Simulation summary

When cubic NbAlPb2O6 (space group Fm-3m, no. 225) is calculated with DFT (r2SCAN), the net magnetic moment is 0.00 μB/atom.
We ran DFT (r2SCAN) on the orthorhombic Cd2Ca6As2S5 (001) surface (space group Cmmm, no. 65) and found that its surface energy is 0.53 J/m2.
When orthorhombic Al2CdS4 (space group Pnma, no. 62) is calculated with HSE06+D3, the net magnetic moment is 0.00 μB/atom.
When tetragonal InAgSi2As4 (space group I-4, no. 82) is calculated with DFT (r2SCAN), the net magnetic moment is 0.00 μB/atom.
When Cs2LiCuTe2 (space group Ibam) is calculated with r2SCAN+rVV10, the bulk modulus is 22 GPa.
We ran HSEsol on monoclinic In16PbSe7S16 (space group Cm, no. 8) and found that its formation energy is -0.59 eV/atom.
When trigonal CuRu8 (space group P-3m1, no. 164) is calculated with DFT (r2SCAN), the formation energy is 0.04 eV/atom.
When monoclinic Zn2Be4Na3K3P6 (space group C2/m, no. 12) is calculated with DFT (r2SCAN), the formation energy is -0.57 eV/atom.
When the hexagonal AgSr2AsTe (10-12) surface (space group P6_3/mmc, no. 194) is calculated with r2SCAN+rVV10, the surface energy is 0.87 J/m2.
We ran the study of doping limits (r2SCAN+rVV10, against HSE06's band edges) on monoclinic Sb2Se3 (space group P2_1/c, no. 14) and found that its p-type doping limit above the valence-band top is 0.26 eV and its n-type doping limit below the conduction-band bottom is 0.11 eV.
When monoclinic PtSeO3 (space group P2_1/m, no. 11) is calculated with HSE06+D3, the calculated band gap is 3.36 eV.
We ran DFT (r2SCAN) on ScAlSe3 (space group C2/m) and found that its shear modulus is 29 GPa and its Young's modulus is 76 GPa.
When the tetragonal AlKSe2 (110) surface (space group I4/mcm, no. 140) is calculated with DFT (r2SCAN) (remark: may be polar), the surface energy is 1.02 J/m2.
We ran r2SCAN+U on the tetragonal AlScNiO4 (001) surface (space group P4_122, no. 91) and found that its surface energy is 1.72 J/m2.
We ran DFT (r2SCAN) on rhombohedral Ga3Pt6Er (space group R-3c, no. 167) and found that its shear modulus is 50 GPa and its Young's modulus is 136 GPa.
When tetragonal Pd2Os2TiHf2 (space group I4/mmm, no. 139) is calculated with DFT (r2SCAN), the shear modulus is 90 GPa and the Young's modulus is 237 GPa.